Calculated properties

Crystal	Space group	System	Method	Remark	Surface energy γ [J m⁻²]
orthorhombic Sr2AgGa	Amm2, no. 38	(0 1 0) slab, film 9.1 angstroms in thickness	MACE-MPA-0 (machine-learned potential)	-	0.50
hexagonal diindium selenide (In2Se)	P63/mmc, no. 194	(0001) slab, film 5.6 angstroms in thickness	r²SCAN+SOC	-	0.19
baryte (barium sulphate)	-	(0 0 1) slab, film 3.6 angstroms in thickness	r²SCAN+D3(BJ)	-	0.52
Nb2Ru3In	P4/mmm	(110) surface, 9.0 Å film	WC	doubtful: it includes the strain energy of another functional's geometry	1.93
rhombohedral Cu3Al4	R3m, no. 160	(11-20) slab, film 5.5 angstroms in thickness	LDA	doubtful: it includes the strain energy of another functional's geometry	1.26
ThCr2Si2-type SrRh2As2	-	(1 0 1) slab, film 11.4 angstroms in thickness	HSE	doubtful: it includes the strain energy of another functional's geometry	0.78
orthorhombic La3Ga3Ge	Imm2, no. 44	(0 1 0) slab, film 4.4 angstroms in thickness	SevenNet-0 (machine-learned potential)	-	0.79
orthorhombic AuCu3	Pmmm, no. 47	(1 1 0) slab, film 6.4 angstroms in thickness	GGA-PBEsol	-	1.39
tetragonal K2NaNbSe4	I-42m, no. 121	(1 0 0) slab, film 12.0 angstroms in thickness	LDA	doubtful: it includes the strain energy of another functional's geometry	0.26
monoclinic Ba2N2F	C2/c, no. 15	(0 1 0) slab, film 8.2 angstroms in thickness	GGA-PBEsol	-	0.62
cubic TiNbWAl	F-43m, no. 216	(1 1 0) slab, film 11.2 angstroms in thickness	r²SCAN	-	2.33
Pd6SiSb2	P-62m	(10-10) surface, 12.1 Å film	r²SCAN	-	0.83
tetragonal Ba2MgF6	I4/mmm, no. 139	(1 0 0) slab, film 6.0 angstroms in thickness	r²SCAN	-	0.68
Mo2C	Pbcn	(110) surface, 7.4 Å film	HISS	doubtful: it includes the strain energy of another functional's geometry	3.22
orthorhombic YbNiC2	Amm2, no. 38	(0 1 0) slab, film 4.5 angstroms in thickness	LDA	doubtful: it includes the strain energy of another functional's geometry	2.37
tetragonal SrAuZnSi2	I-4m2, no. 119	(1 0 0) slab, film 4.3 angstroms in thickness	GGA-PBEsol	-	1.01
cherepanovite (rhodium monoarsenide)	-	(1 0 0) slab, film 11.2 angstroms in thickness	TM	doubtful: it includes the strain energy of another functional's geometry	1.92
orthorhombic TiTaW2	Imm2, no. 44	(0 1 0) slab, film 4.5 angstroms in thickness	WC	doubtful: it includes the strain energy of another functional's geometry	2.82
orthorhombic PdNi3B2	Fmm2, no. 42	(1 1 0) slab, film 3.7 angstroms in thickness	r²SCAN	doubtful: the cells may differ in a second way, such as a distortion that only some of them made, so their differences needn't come from the stated change	1.88
tetragonal Ta4Rh5In	P4/mmm, no. 123	(1 0 1) slab, film 8.5 angstroms in thickness	r²SCAN	-	2.57
rhombohedral ordered CdS0.4Se0.6	R3m, no. 160	(11-20) slab, film 6.3 angstroms in thickness	vdW-DF3-opt2	doubtful: it includes the strain energy of another functional's geometry	0.47
tetragonal Ta5Mo4	I4/mmm, no. 139	(1 0 0) slab, film 4.8 angstroms in thickness	HSE	doubtful: it includes the strain energy of another functional's geometry	3.70
hexagonal RhZn2Ga	P63/mmc, no. 194	(0001) slab, film 15.8 angstroms in thickness	HSE	doubtful: it includes the strain energy of another functional's geometry	1.15
LuTaO4	C2/m	(001) surface, 13.4 Å film	HSE	-	1.23
In3Al2P4As	C2	(100) surface, 9.1 Å film	HSE	doubtful: it includes the strain energy of another functional's geometry	1.45
monoclinic CsRbHOCl	Cm, no. 8	(0 1 0) slab, film 8.6 angstroms in thickness	GGA-PBEsol	-	0.22
monoclinic CoMnS3	P21/m, no. 11	(1 0 0) slab, film 11.3 angstroms in thickness	MACE-MPA-0 (machine-learned potential)	-	0.43
monoclinic Ba3Al2Ge4	C2/m, no. 12	(0 1 0) slab, film 6.5 angstroms in thickness	PET-MAD-S 1.6+D3(BJ) (machine-learned potential)	-	0.89
Ti3CrRu4	P4/mmm	(110) surface, 4.3 Å film	r²SCAN	doubtful	2.49
orthorhombic ordered BaSe0.5Te0.5	Pmmn, no. 59	(0 1 0) slab, film 10.2 angstroms in thickness	HSEsol	doubtful: it includes the strain energy of another functional's geometry	0.30
In2Al2BAs5	R3m	(11-20) surface, 6.0 Å film	HSE	doubtful: it includes the strain energy of another functional's geometry	0.44
tetragonal TaPd5Zn4	P4/mmm, no. 123	(1 1 0) slab, film 8.0 angstroms in thickness	PET-MAD-S 1.6 (machine-learned potential)	-	1.60